Computed values

Compound  Space group  System  Functional  Remark  Result
MgPdGa  Pnma  (010) surface, 6.3 Å film  r2SCAN+SOC  doubtful  electronic DOS in a window of about ±0.2 eV centered on the Fermi energy 0.368 states/eV per atom
Cd3Mg2Se3Te2(11-20) surface  R3m  6.6-Å-thick slab  PBEsol  -  surface energy per unit area 0.36 J/m²
In2P2Sr  R-3m  -  PBEsol  -  G_VRH 35.20 GPa; Young's modulus (Voigt–Reuss–Hill average) 87.32 GPa; stiffness matrix element C11 110.9 GPa; stiffness matrix element C12 25.89 GPa; stiffness matrix element C13 31.98 GPa
MnFeB3  Cmcm  (001) surface, 8.8 Å film  HSE06  -  electronic DOS in a window of about ±0.2 eV centered on the Fermi energy 0.215 states/eV per atom; degree of spin polarisation around EF -0.42 %; highest spin moment of any atom 3.411 Bohr magnetons
In5S8  I-4m2  neutral S interstitial, 26-atom cell  r2SCAN+D3(BJ)-ATM+SOC  -  electronic DOS in a window of about ±0.4 eV centered on the Fermi energy 0.042 states/eV per atom
GeHg2Se4  I-4  neutral interstitial Cu (Cu_i), 35-atom host supercell  r²SCAN  -  largest displacement of a host atom 0.191 Å
Au14GeMn  Amm2  neutral Mn-on-Au antisite (Mn_Au) (site 6 of 7), 32-atom host supercell  vdW-DF-C09  -  electronic DOS in a window of about ±0.4 eV centered on the Fermi energy 0.391 states/eV per atom; degree of spin polarisation around EF -14.80 %; net magnetic moment of the simulation cell (spin only) 12.45 Bohr magnetons; highest spin moment of any atom 4.217 Bohr magnetons
MoNb5Si2  P-4m2  -  PBEsol  -  calculated electronic band gap 0.00 eV
Ag2BaS2Se2Sn(100) surface  C2  12.3-Å-thick slab  r2SCAN+SOC  -  CBM depth below vacuum 3.93 eV
Hf5S2Se6Te2  P3m1  neutral vacancy on the Te sublattice (V_Te) (site 2 of 2), 45-atom host supercell  HSE06+D3(BJ)  -  electronic DOS in a window of about ±0.4 eV centered on the Fermi energy 0.225 states/eV per atom
Ag2Cl6Hf  P-31m  2D sheet, 3 monolayers  HSE06+D3  -  calculated lowest direct band-gap energy E_dir 4.173 eV
LiMnO5P  P-1  Ge at the P position (Ge_P), on 1 of 4 sublattice sites  r²SCAN  -  net magnetic moment of the simulation cell (spin only) 1 Bohr magnetons; highest spin moment of any atom 2.457 Bohr magnetons
Co3Ni2Pd(110) surface  P4/mmm  7.1-Å-thick slab  EAM (force field)  -  surface energy per unit area 1.86 J/m²
AgTi2  I4/mmm  Y at the Ag position (Y_Ag), on 1 of 9 sublattice sites  r2SCAN+SOC  -  energy of substitution 1.40 eV
Ag2LaZn2(100) surface  I4/mmm  8.5-Å-thick slab  v2-sregTM  -  work function φ 3.60 eV
Br4Cl2IrK2  C2/m  -  PBEsol  -  formation energy per atom -1.13 eV per atom
Al2Ga5Sb7  I-4m2  -  SevenNet-0 (machine-learned potential)  -  stiffness matrix element C44 18.91 GPa; Poisson's ratio νH in the Hill approximation 0.331; HV (empirical estimate) 2.494 GPa
WMoGe4  Cmmm  (010) surface, 12.3 Å film  r²SCAN  -  mean NN distance 2.656 Å; film thickness measured between the outermost atomic centers 10.87 Å; minimum interatomic distance 2.628 Å
CsHNaP(11-20) surface  P3m1  20.3-Å-thick slab  r²SCAN  -  surface energy per unit area 0.35 J/m²
B2MgRu2  P4/mbm  -  r²SCAN  -  lattice parameter along the a axis 6.074 Å; unit cell dimension c 2.869 Å
Sc4SiSe3  I4/mmm  (100) surface, 13.5 Å film  HSE06  -  calculated electronic band gap 0.00 eV
KNaCdSnS4  I-4  (100) surface, 17.4 Å film  sX-LDA  -  valence band maximum below the vacuum level 6.61 eV
Co2FePd4Pt2  C2/m  -  MACE-MPA-0 (machine-learned potential)  -  G_VRH 74.79 GPa; Young's modulus (Voigt–Reuss–Hill average) 198.3 GPa; max. Γ phonon freq. (computed cell) 210.7 cm^-1; mixing enthalpy with respect to C2/m FePd4Pt4 and C2/m FePd4Co4 1.189 meV/atom; Poisson's ratio νH in the Hill approximation 0.326; longitudinal acoustic velocity (polycrystalline average) 4.769 km s⁻¹
AgAl3Ga2  C2/m  -  PET-OMAD-S (machine-learned potential)  without LO-TO splitting  ω_max(Γ) 248 cm^-1